Calculations on an SnS-type monolayer of Pb2SSe (Pb and S above, Pb and Se below) (in a form with no polar shift, on the polar form's lattice) with DFT-LDA (remark: not checked against measurements; it has no polar well) yield an energy relative to the polar form of 0.00 meV per 4-atom cell.
Calculations on an SnS-type monolayer of PbSnSSe (Sn and S above, Pb and Se below) (lowest form kept from a search in a 2×2 cell, on the polar form's lattice, space group P1) with r²SCAN+rVV10 (remark: not checked against measurements; only roughly relaxed, and may have returned to the polar or another known form) yield an energy relative to the polar form of -11.00 meV per 4-atom cell, a magnitude of the electrostatic potential step across it of 0.74 V and a thickness between its outer atomic planes of 2.94 Å.